First-principles data

At the rev-vdW-DF2 level, NH3 adsorbed on Ru(0001) precovered with 1.3 (Cp) per nm² (1.59 nm² cell) shows a minimum adsorbate–surface N–Ru distance of 2.20 Å and a N–H bond length in the adsorbate of 1.02 Å.